Calculated properties

Compound & Symmetry & Case & Functional & Remark & top zone-centre optical mode [cm⁻¹] \\
\hline
rhombohedral MgSnCl$_{6}$ & R$\bar{3}$ & - & PBEsol+D3 & without LO-TO splitting & 304 \\
orthorhombic Mn$_{2}$CoFe$_{3}$ & Cmmm & - & SevenNet-l3i5 (machine-learned potential) & without LO-TO splitting & 319 \\
tetragonal Li$_{2}$BaSnO$_{4}$ & I$\bar{4}$2m & - & MACE-MPA-0 (machine-learned potential) & without LO-TO splitting & 595 \\
C2H7ClN4O5 & P21/c & at 4 GPa & PET-OMat-S+D3(BJ) (machine-learned potential) & without LO-TO splitting & 3570 \\